Simulation summary

compound, symmetry, functional, remark, mixing energy relative to Cu2TeS and Cu2SeS in the Cmc21 structure [meV per atom]
ordered CuTe0.25Se0.25S0.5, P1, HSE06, doubtful: it includes the strain energy of another functional's geometry, 2.923